- wurtzite AlN (P63mc), Zr on Al's site next to interstitial N, charge +1, spin 1/2, about C1 symmetry, nucleus: N with 1 N at 1.34 Å, 1 Al at 1.79 Å and 1 Zr at 2.06 Å, part of the defect and with the most spin: r2SCAN on HSE06 geometries (remark: in a test radical the isotropic part was over 25% off the all-electron value) isotropic ¹⁴N hyperfine coupling a 37.8 MHz, axial ¹⁴N hyperfine coupling b (A∥ = a + 2b) 30.2 MHz